Simulation summary

At the HSE06 level, the point defect V(Ca)⁰ in Ca4Mg in I4/m (25-atom cell) shows a DOS within ~0.4 eV of E_F of 0.859 states/eV per atom.

According to PBEsol, Zn substituting for In (12-fold site) in YAgIn5 in P4/mmm (1 in 20) has a DOS within ~0.4 eV of E_F of 0.412 states/eV per atom.

According to PBEsol, the point defect v(Pd)⁰ (next to 5 Ge, 3 Ni, 4 Pd and 1 V) in VPd4Ni3Ge4 in Amm2 (36-atom cell) has a DOS within ~0.4 eV of E_F of 0.610 states/eV per atom, a near-E_F spin polarization of 2.26 %, a net magnetic moment of the simulation cell (spin only) of 4.799 μ_B and a largest local magnetic moment (spin contribution) of 1.189 μ_B.

According to rVV10, Sn2TiS4Se2 in C2/m has a DOS within ~0.4 eV of E_F of 0.240 states/eV per atom, a polycrystalline shear modulus in the Voigt-Reuss-Hill approximation of 18.70 GPa, a Hill-averaged Young's modulus of 47.92 GPa and a Poisson's ratio (Voigt–Reuss–Hill average) of 0.281.

At the r2SCAN+D3(BJ) level, La2PtGa in P2_1/m shows a DOS within ~0.4 eV of E_F of 0.849 states/eV per atom.

At the PBEsol level, the point defect V(La)⁰ (14-fold site) in La9In3C2 in P-3m1 (28-atom cell) shows a DOS within ~0.4 eV of E_F of 0.873 states/eV per atom.

According to r2SCAN-L, Sc4PSe2S in P2/m has a DOS within ~0.4 eV of E_F of 0.485 states/eV per atom.

According to PBEsol, VRuGa in I4mm has a DOS within ~0.4 eV of E_F of 0.647 states/eV per atom.

According to OFR2, TiZr8 in P6/mmm has a DOS within ~0.4 eV of E_F of 1.057 states/eV per atom.

At the r2SCAN level, the point defect Au(Pd) in Ta3Pd in Pm-3n (1 in 8) shows a DOS within ~0.4 eV of E_F of 0.977 states/eV per atom.

At the N12 level, La9Co2NiBi3 in P-3m1 shows a DOS within ~0.4 eV of E_F of 1.129 states/eV per atom.

According to r2SCAN, Mg substituting for Zn in Zr2AuZn in I4/mmm (1 in 8) has a DOS within ~0.4 eV of E_F of 0.932 states/eV per atom.

At the optB88-vdW level, Y4SiSeS2 in P2/m shows a DOS within ~0.4 eV of E_F of 0.339 states/eV per atom.

According to PBEsol, NiAs-type NbS in P63/mmc has a DOS within ~0.4 eV of E_F of 0.611 states/eV per atom.

At the MS-PBEl level, W3Mo4 in I4/mmm shows a DOS within ~0.4 eV of E_F of 0.546 states/eV per atom.

According to SCAN+rVV10, Ca2Cu8Al15Pb in C2 has a DOS within ~0.4 eV of E_F of 0.245 states/eV per atom.